Computed values

Pd4Pt2Ge3 [Amm2]; WC (remark: doubtful: it includes the strain energy of another functional's geometry); ΔH<sub>mix</sub> relative to Pt<sub>2</sub>Ge (P-62m) and Pd<sub>2</sub>Ge (P-62m): -29.92 meV atom⁻¹